Compound; Symmetry; Functional; Harmonic mean of the directional hole effective masses [m_0]
Ga2PCl; P-6m2, no. 187; DFT (PBE); 1.013
AlGaO3; R3c, no. 161; DFT-LDA; 1.458